First-principles data

[HISS] monoclinic Au₃Ag₇In₂ (space group P2/m, monoclinic), Sn dopant on an In site, sublattice concentration 1/4: N(E) within ~0.4 eV of E_F = 0.257 states/eV per atom
[HSE06] Hf2Zr2Ni3As8 (space group P-4m2): N(E) within ~0.4 eV of E_F = 0.250 states/eV per atom